GGA-PBEsol gives CuAu-ordered Ga2AsP (P-4m2) a volume of 21.8 Å³/atom. r2SCAN+D3(BJ) predicts that triclinic Sb4 Se3 Te3 (P-1) has a volume of 29.9 Å³/atom. r²SCAN gives monoclinic Be1 Hg3 Te6 Zn2 (Cm) a volume of 30.9 Å³/atom. WC gives rhombohedral Cu3 Ni3 Sn2 (R3m) (pressurized to 4.5 GPa) a volume of 13.0 Å³/atom.